Calculated properties

Formula  Symmetry  Case  Theory  Remark  Result
amorphous Si2N2O surface bearing 1.7 NH2 groups, 3.4 OH groups and 3.4 NH groups per square nanometer  -  etch step (*NH)2(*O)Si(OH) + H2O(g) → (*NH)2Si(OH)2 + *OH (H2O breaking the Si-O back bond), Si site with initial bond lengths Si-O 1.62, 1.66 Å and Si-N 1.70, 1.73 Å, breaking the 1.66 Å bond, 1.18 nm² cell  rev-vdW-DF2//r2SCAN+rVV10  not checked against measurements; its edge-sharing tetrahedra may be unusually reactive; one patch of a glass that a learned potential made; one site of one small amorphous model; the surface is metastable, as it has a lower form  reaction energy (from the separated reactants to the product) -0.44 eV
diamond cubic silicon  Fd-3m  Se–O complex (Se_{Si}–O_{i}), charge +1, spin 1/2, about Cs symmetry, nucleus: Si with 4 Si at 2.35 to 2.37 Å, 5.82 Å from the atom with the most spin, mean of 2 alike  PBEsol on HSE06 geometries  probably depends on the cell's size; the isotropic part lacks core polarization  isotropic ²⁹Si hyperfine coupling a -18.7 MHz; axial ²⁹Si hyperfine coupling b (A∥ = a + 2b) -0.46 MHz
clean (010) face of beta-Ga2O3  -  etch step SOCl2(g) → Cl (on 2 Ga) + SOCl (on 1 Ga and 1 O) (SOCl2 breaking its S-Cl bond), simulation box with 1.37 nm² in-plane area  transition-state theory on HSE06-D3(BJ)//r2SCAN+rVV10  not checked against measurements; the surface is metastable, as it has a lower form  log10 of the rate constant of crossing the barrier in s⁻¹ (from the adsorbed state, 25 °C) 11.4; log10 of the rate constant of crossing the barrier in s⁻¹ (from the adsorbed state, 250 °C) 11.8; log10 of the rate constant of crossing the barrier in s⁻¹ (from the adsorbed state, 600 °C) 12.1
hexagonal HfOsP  P-62m  -  RPBE  not checked against measurements; the lattice has imaginary phonons at 295 K in one or more functionals  Fermi surface area summed over both spins 19.1 Å⁻²; mean Fermi velocity 3.25 ×10⁵ m/s; density of states at the Fermi level 0.720 states/(eV atom)
hydroxylated m-HfO2(-111) with terminal and bridging OH coverages of 2.3 and 2.3 nm⁻²  -  N atom (in C8H21HfN2O; bonded to 2 C and Hf, and to Hf of the surface) of the adsorbed product of the step O-Hf(NEt2)3* + H2O → O-Hf(NEt2)2(OH)* + HNEt2 (earlier: Hf(NEt2)4 binds at O-H and loses NEt2 as HNEt2), adsorption density 0.76 nm⁻²  PBEsol ΔSCF on r2SCAN+rVV10 geometries  not checked against measurements; the product may have lower forms  core-level N 1s binding-energy shift (relative to N bonded to 2 C and Hf in gaseous Hf(NEt2)4) 0.42 eV
gas-phase insertion SiH(N(CH3)2)3 + SiCl2 → CH3N(CH3)Si(N(CH3)2)(SiHCl2)N(CH3)CH3  -  -  PW6B95-D3(BJ)//ωB97X-D3(BJ)  -  reaction enthalpy at 298 K -146.3 kJ/mol
diamond-cubic germanium  -  Sb–vacancy complex (Sb_{Ge}–Vac_{Ge}), at the measured lattice, charge -2, spin 1/2, about Cs symmetry, nucleus: Ge with 3 Ge at 2.48 to 2.53 Å, with the most spin, mean of 2 alike  r2SCAN on HSE06 geometries  probably depends on the cell's size; the isotropic part lacks core polarization  isotropic ⁷³Ge hyperfine coupling a -134 MHz; axial ⁷³Ge hyperfine coupling b (A∥ = a + 2b) -6.11 MHz
bare (0001) face of beta-Si3N4  -  N atom (in H6NSi3; bonded to 3 Si) of reacted trisilylamine (split into H6NSi3 (on N and Si) and 3 × H (on Si)), adsorption density 0.67 nm⁻²  HSE06 ΔSCF on r2SCAN+rVV10 geometries  not checked against measurements; the surface is metastable, as it has a lower form; other products may be lower  core-level N 1s binding-energy shift (relative to N bonded to 3 Si in gaseous SiH3(NSi2H6)) 0.29 eV
gas-phase dissociative ionization e⁻ + S(OtBu)2 → S(OtBu)⁺ (as loosely held pieces) + OtBu + 2 e⁻  -  -  r2SCAN-D4//ωB97X-D3(BJ)  not checked against measurements  thermochemical threshold energy at 0 K 10.21 eV
reactant complex of the gas-phase abstraction Rh(EtCp)(cod) + OH → Rh(cyclo[CH2CH2CHCHCH2CHCHCH])(EtCp) + H2O  -  doublet; cod: 1,5-cyclooctadiene  PBE0-D3(BJ)//ωB97X-D3(BJ)  not checked against measurements  enthalpy at 298 K relative to the separated reactants -61.5 kJ/mol
Rh(100) surface carrying 7.0 adsorbed iodine atoms per nm², with no termination before adsorption  -  removal of one surface atom as RhI3(g), periodic surface cell, 1.15 nm² in area  r2SCAN+rVV10  not checked against measurements; an upper bound; its electronic state is in doubt; r2SCAN+rVV10's magnetism here may be an artefact  removal energy (at the easiest site found, with any ligands taken from the surface) 7.09 eV
cubic indium arsenide (InAs)  F-43m  pure shear stress on the (110) plane in the [001] direction  PBEsol  not checked against measurements  engineering shear strain at the peak stress 26.2 %
combined attack of HF and H3O⁺ on a SiH2(OH)-GeH3 cluster representing SiGe with Si–Ge bond rupture in aqueous medium  -  reactants plus 3 explicit H2O, preformed etchant complex conc. 1 M, associative mechanism  ωB97M-V/C-PCM//B3LYP-D4  this method missed its lab check; the change with temperature is unreliable; ωB97M-V's barriers for Ge and SiGe are far above those from measured etch rates  log10 of the Eyring rate per bond in s⁻¹ (80 °C, 1 mol/L of preassociated etchant) -3.8
alpha-alumina  -  Mg–N complex (Mg_{Al}–N_{O}), charge +3, spin 1/2, about C1 symmetry, nucleus: O with 1 N at 1.35 Å and 3 Al at 1.97 to 2.15 Å, 1.35 Å from the atom with the most spin  r2SCAN on HSE06 geometries  -  quadrupole coupling eQVzz/h of ¹⁷O -12.2 MHz; net spin on the atom (in its Voronoi cell) 0.099 electrons
rupture of the silicon-silicon bond of SiH2-SiH2 by the aqueous OH⁻ anion in the SiH2(SiH2)4 ring used to model amorphous silicon  -  3 extra explicit H2O, [etchant] = 1 M, associative pathway  ωB97M-V/SMD//B3LYP-D4  this method missed its lab check; the change with temperature is unreliable  Gibbs energy barrier at 80 °C (largest rise from the reactants or any minimum reached first) 63.4 kJ/mol; log10 of the Eyring rate per bond in s⁻¹ (80 °C, 1 mol/L of etchant) 3.5
dissociation step *CH3NC(CH3)(O)NCH3 → *CH3NC(CH3)O + *CH3N on the (111) facet of Cu  -  -  rev-vdW-DF2  -  C-N distance in the transition state (breaking bond) 2.00 Å; magnitude of the transition state's imaginary frequency (rigid slab) 418 cm-1; net Bader charge on the adsorbate in the transition state -1.19 e; zero-point correction to the forward barrier -0.06 eV